hydroxylated (0001) surface of α-Al2O3 with a bridging OH density of 15.3 nm⁻², Al atom (in C2H6AlO3; bonded to 2 C and O, and to 2 O of the surface) of the adsorbed product of the step O-AlMe2* + O3 → O-AlMe(CH2-OOOH)* (earlier: AlMe3 monomer binds at O-H and loses Me as CH4), coverage 0.73 × 10¹⁴ cm⁻² by PBEsol ΔSCF on r2SCAN+rVV10 geometries (remark: not checked against measurements; the product may have lower forms) → aluminum 2p3/2 core-electron binding energy shift (ΔCEBE) from Al bonded to 3 C in an isolated Al(CH₃)₃ molecule -2.18 eV